Simulation summary

Formula & System & Functional & Shortest Sn–Cl bond distance [Å] & max. Sn-Cl bond distance [Å] & Sn–O(hydroxo) bond length [Å] \\
\hline
SnCl$_{3}$(OH)²⁻ (aq) & singlet, see-saw structure & B3LYP-D4/C-PCM with no outer waters & 2.620 & 2.971 & 2.112 \\